Cd5HgZn2Se8 (P3m1), under uniaxial strain of -2% in the [0001] direction by DFT (PBE) → E_strain 2.390 meV/atom, uniaxial stress (tension positive) -1.261 GPa
ordered InP0.5As0.5 (P-4m2), biaxially strained by +2.25% in the (001) plane by DFT-LDA → E_strain 6.393 meV/atom, mean biaxial stress (tension positive) 1.740 GPa
B6AlSb7 (Cm), under uniaxial strain of -2.4% in the [100] direction by DFT (PBE) → E_strain 5.019 meV/atom, uniaxial stress (tension positive) -3.307 GPa
Cd3Hg3S4Se2 (Cm), ε = +1.6% along [100], all other strain components zero by SevenNet-0 (machine-learned potential) → E_strain 1.473 meV/atom, uniaxial stress (tension positive) 1.053 GPa
Al4HfZrC5 (R3m), biaxially strained by -2% in the (11-20) plane by SevenNet-l3i5 (machine-learned potential) → E_strain 11.74 meV/atom, mean biaxial stress (tension positive) -7.914 GPa
zirconium diselenide (P-3m1), under uniaxial strain of -1% in the [1-100] direction by GFN1-xTB (tight binding) (remark: doubtful: it relaxed to a cell whose proportions differ from the given one's by over 8%) → E_strain 0.548 meV/atom, uniaxial stress (tension positive) -0.729 GPa
TiSe2O6 (P2_1/c), under biaxial strain of +3% in the (100) plane, other dimensions fixed by DFT (PBE) → E_strain 7.203 meV/atom, mean biaxial stress (tension positive) 2.411 GPa
WMoS3Se (P3m1), under biaxial strain of -4.5% in the (0001) plane, other dimensions fixed by GFN1-xTB (tight binding) (remark: doubtful: it relaxed to a cell whose proportions differ from the given one's by over 8%) → E_strain 50.62 meV/atom, mean biaxial stress (tension positive) -11.18 GPa